Q: What does PBEsol on HSE06 geometries give for Sb at the Ga position (SbGa) in wurtzite GaN (charge +1, spin 1/2, about C3v symmetry, nucleus: Sb with 4 N at 2.07 to 2.12 Å, part of the defect, 2.12 Å from the atom with the most spin)?
A: The quadrupole coupling eQVzz/h of ¹²¹Sb is -13.3 MHz and the net spin on the atom (in its Voronoi cell) is 0.184 electrons.

Task: estimate the PBEsol on HSE06 geometries result for the Sb-N pair (Sb_Si–Nᵢ) in diamond cubic Si (space group Fd3̄m, #227) (charge +1, spin 1/2, about Cs symmetry, nucleus: Sb with 4 Si at 2.57 to 2.67 Å, part of the defect, 3.32 Å from the atom with the most spin) (remark: sensitive to the k-mesh).
Answer: quadrupole coupling eQVzz/h of ¹²¹Sb -135 MHz and net spin on the atom (in its Voronoi cell) 0.041 electrons